Computed values

DD-r2SCAN predicts that O on C's site next to P on C's site in 4H-SiC (P63mc) (in its lowest form at each charge) (remark: the pair may not be bound; its two charges lie on unlike sites or axes; not checked against measurements) has a transition level above valence band (+3/+1) of 1.40 eV, a pressure coefficient of the transition level's height above the valence band (+3/+1) of 6 meV/GPa and a pressure coefficient of the transition level's depth below the conduction band (+3/+1) of -3 meV/GPa.